{"compound": "reaction Ru(tmm)(CO)3* + O* → Ru(CO)3* + CH2C(CH2)CH2O* on Ru(10-15) precovered with 8.9 O per nm²", "system": "1.69 nm² cell, tmm: trimethylenemethane", "method": "rev-vdW-DF2", "remark": "the layer has a lower arrangement that the search missed; the barrier may be far too high, as the path may not begin at the reactant's lowest pose; the layer rearranges into a higher form than its reference, and a lower one may exist; the search may have missed a lower arrangement of the layer; the barrier may be too low, as DFT didn't follow the whole path; DFT didn't follow the whole path", "length of the breaking Ru-C bond in the transition state [Å]": 2.25, "carbon-oxygen distance in the activated complex (bond being formed) [Å]": 2.07, "imaginary frequency of the transition state (magnitude, rigid slab) [cm^-1]": 373, "net Bader charge of the adsorbate at the transition state [e]": -0.97, "ZPE correction to Ea,fwd [eV]": -0.08}